{"formula": "Fe2Pt3Ni", "sg": "P2/m, No. 10", "case": "shear strain of +3% between the [001] and [010] directions", "xc": "EAM (force field)", "total energy per atom referenced to zero strain [meV per atom]": 1.994, "stress in shear [GPa]": 1.671}
{"formula": "KAgO", "sg": "I4/mmm, No. 139", "case": "shear strain of +4.5% between the [110] and [001] directions", "xc": "PET-MAD-S 1.6 (machine-learned potential)", "total energy per atom referenced to zero strain [meV per atom]": 1.268, "stress in shear [GPa]": 0.400}
{"formula": "Y2Ni2SiTe", "sg": "R3m, No. 160", "case": "-3% biaxial (0001) strain at constant perpendicular cell length", "xc": "LDA", "total energy per atom referenced to zero strain [meV per atom]": 29.30, "mean in-plane stress (negative in compression) [GPa]": -8.840}
{"formula": "WMoS4", "case": "sheet, +2% biaxial strain in its plane", "xc": "PET-OMat-S (machine-learned potential)", "total energy per atom referenced to zero strain [meV per atom]": 11.03, "mean in-plane 2D stress (positive = tensile) [N/m]": 2.942}
{"formula": "Cr3Fe3Ni2C2", "sg": "P-4m2, No. 115", "case": "under uniaxial strain of -1.6% in the [110] direction", "xc": "PET-OMat-S (machine-learned potential)", "total energy per atom referenced to zero strain [meV per atom]": 1.770, "uniaxial stress (tension positive) [GPa]": -3.465}
{"formula": "WReSSe3", "case": "sheet, +3% in-plane biaxial strain", "xc": "MACE-MPA-0 (machine-learned potential)", "total energy per atom referenced to zero strain [meV per atom]": 28.88, "mean in-plane 2D stress (positive = tensile) [N/m]": 4.516}
{"formula": "zinc-blende ZnSe", "sg": "F-43m", "case": "-2% uniaxial strain along [111]", "xc": "GGA-PBEsol", "total energy per atom referenced to zero strain [meV per atom]": 2.971, "uniaxial stress (tension positive) [GPa]": -1.974}
{"formula": "TiNiSi4", "sg": "R-3m, No. 166", "case": "under uniaxial strain of -3% in the [1-100] direction", "xc": "SevenNet-0 (machine-learned potential)", "total energy per atom referenced to zero strain [meV per atom]": 2.812, "uniaxial stress (tension positive) [GPa]": -1.951}
{"formula": "Cd6TeS3Se2", "sg": "Cm, No. 8", "case": "ε_biax = +0.5% in the (001) plane", "xc": "r²SCAN", "total energy per atom referenced to zero strain [meV per atom]": 0.272, "mean in-plane stress (negative in compression) [GPa]": 0.315}
{"formula": "ordered In0.5Ga0.5Se", "case": "sheet, +1.5% in-plane biaxial strain", "xc": "GGA-PBE", "total energy per atom referenced to zero strain [meV per atom]": 3.367, "mean in-plane 2D stress (positive = tensile) [N/m]": 1.021}
{"formula": "CdSnSiGeO7", "sg": "P1, No. 1", "case": "uniaxially strained by +2.4% along [010], zero transverse strain", "xc": "GGA-PBEsol", "total energy per atom referenced to zero strain [meV per atom]": 4.485, "uniaxial stress (tension positive) [GPa]": 5.163}
{"formula": "ordered Cd0.5Hg0.5Te", "sg": "P3m1, No. 156", "case": "+1.5% biaxial (0001) strain at constant perpendicular cell length", "xc": "PET-MAD-S 1.6+D3(BJ) (machine-learned potential)", "total energy per atom referenced to zero strain [meV per atom]": 4.480, "mean in-plane stress (negative in compression) [GPa]": 1.328}